When the pre-reaction complex of the gas-phase ligand exchange Hf(CH<sub>3</sub>)I<sub>3</sub> + Al(CH<sub>3</sub>)<sub>3</sub> → Hf(CH<sub>3</sub>)<sub>2</sub>I<sub>2</sub> + Al(CH<sub>3</sub>)<sub>2</sub>I (singlet) is calculated with ωB97X-D3(BJ), the separation of the aluminum and iodine atoms between which the reaction forms a bond is 4.51 Å and the Mayer bond order of the Al–I bond formed in the reaction is 0.00.
When an intermediate of the gas-phase ligand exchange TaI<sub>5</sub> + Al(N(CH<sub>3</sub>)<sub>2</sub>)3 → Ta(N(CH<sub>3</sub>)<sub>2</sub>)I4 + Al(N(CH<sub>3</sub>)<sub>2</sub>)2I (singlet, with both the old and the new bonds) is calculated with ωB97X-D3(BJ), the separation of the aluminum and iodine atoms between which the reaction forms a bond is 2.61 Å and the Mayer bond order of the Al–I bond formed in the reaction is 0.62.